Crystal & Symmetry & Theory & Remark & d$_{31}$ (SHG) [pm/V] & d$_{14}$ (SHG) [pm/V] & d$_{32}$ (SHG) [pm/V] & d$_{23}$ (SHG) [pm/V] & d$_{11}$ (SHG) [pm/V] & d$_{22}$ (SHG) [pm/V] \\
\hline
InPSeS$_{3}$ & P1 & DFT-r2SCAN & signs depend on the cell's orientation & -26.7 & -26.3 & 25.2 & -8.21 & -6.78 & -4.82 \\